Calculated properties

| Formula | Symmetry | System | Functional | Calculated electronic band gap [eV] |
|---|---|---|---|---|
| Ag2Cu7Sn2In | P3m1 | - | WC | 0.00 |
| GaCdCuO3 | P3m1, #156 | at 8 GPa | r²SCAN+rVV10 | 0.00 |
| Ti2TaHfSi4 | Pmm2, #25 | at 6 GPa | PBEsol | 0.00 |
| TiZr2HfO8 | P-4m2, #115 | - | PBE | 2.36 |